Computed values

crystal	space group	system	method	calculated widest gap near the Fermi level [eV]	calculated gap between filled and empty levels [eV]
monoclinic Nb1 O8 Ta1 Y2	C2, #5	neutral O interstitial, 24-atom supercell	HSE06@PBE	5.363	5.363